Simulation summary

Compound	Symmetry	System	Functional	Remark	Result
H3PO4-mediated Si–N bond cleavage in the SiF3-NH2 cluster model of SiN_x in water	-	extra explicit waters: 3, etchant: 1 M, mechanism: associative	LC-ωPBE-D3(BJ)/SMD//B3LYP-D4	this method missed its lab check; another path, with a much lower barrier, may be taken instead; ωB97M-V's Si-N barriers are far below those from measured etch rates	Gibbs energy barrier at 25 °C (largest rise from the reactants or any minimum reached first) 70.9 kJ/mol; log10 of the Eyring rate per bond in s⁻¹ (25 °C, 1 mol/L of etchant) 0.4
reaction IrH(PF3)4(g) + 1/3 Si3H8(g) → IrSi(s) + 4 PF3(g) + 11/6 H2(g), per IrH(PF3)4 consumed	-	-	ωB97M(2) with measured sublimation enthalpies and rev-vdW-DF2's formation energy of the solid	the same calculation in ωB97M-V missed its lab check	reaction enthalpy at 298 K 1.45 eV
an antiparallel bilayer of ZrSe2 in AbC AcB stacking	-	sites lettered from the bottom, anions in capitals, doped by two symmetric gates, carriers at 300 K, atoms held fixed, steps are vacuum above minus below, each extrapolated to the plane midway between the outermost atoms	rev-vdW-DF2	the same calculation in r2SCAN+rVV10 missed its lab check	electrostatic potential step with 3×10¹³ holes per cm² 46.9 mV; electrostatic potential step with 1×10¹³ holes per cm² 59.9 mV; electrostatic potential step with 0.3×10¹³ holes per cm² 76.5 mV; electrostatic potential step with no carriers 89.0 mV; electrostatic potential step with 0.3×10¹³ electrons per cm² 69.2 mV; electrostatic potential step with 1×10¹³ electrons per cm² 43.2 mV
isolated system of one neutral zinc atom and one neutral platinum atom	-	lowest-energy state found, with respect to the isolated atoms	scalar-relativistic r²SCAN	not checked against measurements	interaction energy (0.35 Å apart) 8143.4 eV; interaction energy (0.4 Å apart) 5540.4 eV; interaction energy (0.45 Å apart) 3901.8 eV; interaction energy (0.5 Å apart) 2804.9 eV; interaction energy (0.6 Å apart) 1471.9 eV; interaction energy (0.7 Å apart) 805.1 eV
Si(100)-(2×1):H, one H per surface dimer atom	-	reaction Si-H* + Hf(OMe)4 → Si-Hf(OMe)3* + MeOH (ligand exchange on a hydrogen-ended surface), periodic surface cell, 1.18 nm²	r²SCAN+rVV10	not checked against measurements	activation barrier (from the adsorbed state) 1.10 eV; transition-state energy (relative to the separated reactants) 0.61 eV; reverse barrier (from the adsorbed products) 0.69 eV; overall barrier (largest rise from any state to a later one, desorption included) 1.27 eV
NiSi	Pnma	randomly placed interstitial N atoms, 3.1 per 100 lattice sites, atoms at rest, averaged over directions	PBEsol + Kubo-Greenwood	not checked against measurements; over 15% unsure, as the sampled cells differ; a cell changed shape, which a film might not allow	residual resistivity 61.5 μΩ cm; residual resistivity per defect concentration 20 μΩ cm per % of sites
complexation reaction [PbCl2(H2O)] + Cl⁻ ⇌ [PbCl3]⁻ + H2O in aqueous solution	-	-	DLPNO-CCSD(T)/CBS//B3LYP-D4 plus ωB97M-V/SMD solvation with no outer waters	the same calculation in ωB97M-V/SMD missed its lab check; the method's mean absolute error on like measurements is 9.5 log units	log10 of the binding constant at 25 °C 7.5
amorphous WO3 slab with a surface OH density of 4.1 per nm², modeling the native oxide on tungsten	-	reaction [C4H9O3P]H* + Ru(EtCp)2 → [C4H9O3P]Ru(EtCp)* + EtCpH (Ru(EtCp)2 = bis(ethylcyclopentadienyl)ruthenium) at a full inhibitor layer of butylphosphonic acid (bound by BuPO3H2 + OH* → PC4H10O3* + H2O; 1.4 per nm²), simulation cell cross-section 1.46 nm²	r²SCAN+rVV10	not checked against measurements; its electronic state is in doubt; may be too low, as electrons probably enter the slab's coarsely sampled conduction band; one patch of a glass that a learned potential made	activation barrier (from the adsorbed state) 2.50 eV
adsorption structure of HfCl4 on bare, non-hydroxylated β-Si3N4(0001)	-	molecularly adsorbed at 0.67 per nm²	RPA+rSE@PBEsol//r²SCAN+rVV10	not checked against measurements; partly dissociated, with a bond stretched by over 18%; the surface is metastable, as it has a lower form	adsorption energy (negative if bound) -5.78 eV
centrosymmetric orthorhombic (Pbcn) HfO2 with Lu dopants on 12.5% and Nb dopants on 12.5% of the metal sites	-	fully relaxed Hf24Lu4Nb4O64 supercell, one special quasi-random structure	DFT-PBEsol	not checked against measurements	shortest edge of the pseudocubic cell 4.912 Å; middle edge of the pseudocubic cell 5.205 Å; longest edge of the pseudocubic cell 5.726 Å
alpha-quartz silicon(IV) oxide	P3221	Ge-Ge pair (Ge(Si)–Ge(Si)), charge -1, spin 1/2, about C1 symmetry, nucleus: O with 1 Si at 1.59 Å and 1 Ge at 1.85 Å, 1.85 Å from the atom with the most spin	r²SCAN on HSE06 geometries	this charge is never the stable one	quadrupole coupling eQVzz/h of ¹⁷O -4.45 MHz; net spin on the atom (in its Voronoi cell) 0.160 electrons
SiCl3F(ads) → SiCl2F(ads) + Cl(ads) on Si-terminated Mo3Si(110)	-	-	r²SCAN+rVV10//rev-vdW-DF2	not checked against measurements	reaction energy (each species adsorbed separately) -0.95 eV
In-Ga-O in the amorphous phase (In:Ga at. ratio 1:1)	-	O atom (bonded to 2 In and 2 Ga; 3.08 Å from the defect) at an O vacancy (charge +2; the missing O was bonded to 2 In and 1 Ga; nearest metals Ga at 2.5 Å, In at 2.5 Å, In at 2.6 Å, Ga at 2.7 Å and In at 3.4 Å)	DFT (r2SCAN)	such values missed their lab check; a learned potential made the glass; the sign means little, as η is near 1	quadrupole coupling C_Q of ¹⁷O 2.85 MHz; field-gradient asymmetry η 0.98
reaction HMe-amd* → Me-amd* + H* on Cu(111)	-	HMe-amd: N,N'-dimethylacetamidine, Me-amd: N,N'-dimethylacetamidinate	RPBE//rev-vdW-DF2	not checked against measurements	reaction energy (each species adsorbed separately) 0.26 eV
a parallel bilayer of CdI2-type PbCl2 on InSe in AbbA BcA stacking	-	sites lettered from the bottom, anions in capitals, strained to a common lattice	HSE06-D3(BJ) on r²SCAN+rVV10 geometries	not checked against measurements	electrostatic potential step (vacuum above minus below) 84.4 mV
an isolated pair of neutral He and Cl atoms	-	lowest electronic state found, relative to the separate atoms	scalar-relativistic LDA	not checked against measurements	interaction energy (0.05 Å apart) 7008.5 eV; interaction energy (0.07 Å apart) 4487.1 eV; interaction energy (0.1 Å apart) 2681.9 eV; interaction energy (0.125 Å apart) 1891.9 eV; interaction energy (0.15 Å apart) 1401.9 eV; interaction energy (0.2 Å apart) 856.9 eV